{"compound": "cubic diamond (C)", "system": "O_{C}-S_{C}, charge +1, spin 1/2, about Cs symmetry, nucleus: C with 4 C at 1.50 to 1.56 Å, 1.5 Å from the atom with the most spin", "method": "hybrid DFT (HSE06)", "¹³C hyperfine tensor eigenvalue with the smallest absolute value [MHz]": -16.8, "intermediate-magnitude principal value of the ¹³C hyperfine tensor [MHz]": -18.3, "A(¹³C) principal value (largest in magnitude) [MHz]": -19.8, "part of the ¹³C hyperfine constant a_iso due to core-electron spin polarization [MHz]": 3.17}